1. WCl5 adsorbed on silicon (100)-(2×1) terminated with one H per dimer atom, non-dissociative adsorption, θ = 0.85 nm⁻²: HSE06-D3//r2SCAN+rVV10 (remark: not checked against measurements) adsorption energy, defined as E(adsorbate/surface) − E(surface) − E(free adsorbate) -1.06 eV
2. acetylacetone (enol) adsorbed on amorphous SiO2 with 2.1 OSiMe3 and 2.1 OH per nm², non-dissociative adsorption, θ = 0.69 nm⁻²: RPBE-D3//r2SCAN+rVV10 (remark: not checked against measurements; one small patch, and a learned potential made the glass; the surface is metastable, as it has a lower form; at best metastable, as a reacted form is lower in r2SCAN+rVV10) adsorption energy, defined as E(adsorbate/surface) − E(surface) − E(free adsorbate) -0.66 eV